Calculated properties

At the r²SCAN level, Au2InBi2 (space group P63/mmc) (at 8 GPa) shows a density of states N(E) averaged over approximately E_F ± 0.2 eV of 0.312 states/eV per atom.

According to GGA-PBEsol, RuRhCo6 (space group Pmm2) (-2% biaxial strain in the (001) plane) has a unit cell dimension a of 2.499 Å, a lattice parameter b of 7.830 Å, a lattice parameter c of 4.485 Å, a theoretical density of 10.55 g/cm³, a mean distance to the closest neighbouring atom of 2.412 Å and a shortest Rh–neighbor distance in the first coordination shell of 2.499 Å.

According to r2SCAN+rVV10, tetragonal Pt3NiSr2Si4 (space group P-4m2, #115) has a density of states N(E) averaged over approximately E_F ± 0.2 eV of 0.458 states/eV per atom.

According to vdW-DF2, CoRu (space group R-3m) (at 9 GPa) has a density of states N(E) averaged over approximately E_F ± 0.2 eV of 1.358 states/eV per atom and an average band velocity magnitude at E_F of 4.140 10⁵ m/s.

According to rVV10, triclinic C16H8N2 (space group P-1, #2) (remark: without LO-TO splitting) has a maximum zone-center phonon frequency (no LO-TO splitting) of 3124 1/cm.

According to r²SCAN, LaFeIrAsP (space group C222) has a cell volume per atom of 18 Å^3/atom.

At the HSE level, Ga2SeSTe (space group Cc) (+3% shear strain between [010] and [001]) (remark: doubtful) shows a conduction-band effective mass of 0.38 m₀.

According to rev-vdW-DF2, SnSb2Te4 (space group R-3m) (remark: doubtful: the gap is so narrow that the bands may be crossed or inverted) has a computed E_gap of 0.1 eV.